ωB97M-V//r²SCAN+rVV10 with a CCSD(T) cluster correction predicts that the etch step (*O)2SiF2 + HF(g) + NH3(g) → (*O)SiF3 + *OH + NH3(g) (HF breaking the Si-O back bond, with NH3 as the proton's relay; once the site has reacted with 1 HF) on OH-terminated a-SiO2, 4.1 OH/nm² (at a site where one Si atom starts bonded to F at 1.57, F at 1.58, O at 1.59, O at 1.61 Å, 1.45 nm² cell) (remark: not checked against measurements; a proton is already shared or passed in the adsorbed state; one patch of a glass that a learned potential made; one site of one small amorphous model; the surface is metastable, as it has a lower form) has a co-adsorption energy of both molecules before reaction (negative if bound) of -1.56 eV.

HSE06-D3(BJ)//r²SCAN+rVV10 predicts that the etch step (*N)2(*NH)SiF + HF(g) + H2O(g) → (*N)(*NH)SiF2 + *NH + H2O(g) (HF breaking the Si-N back bond (to *N), with H2O as the proton's relay) on NH2/NH-terminated β-Si3N4(0001) (6.0 and 6.0 nm⁻², respectively) (1.50 nm² cell) (remark: not checked against measurements) has a co-adsorption energy of both molecules before reaction (negative if bound) of -1.31 eV, an overall reaction energy, separated reactants to separated products of 0.21 eV, a best-site net reaction energy including product desorption, relative to the separated reactants of -0.13 eV and an energy of the adsorbed product state with respect to the separated reactants of -0.23 eV.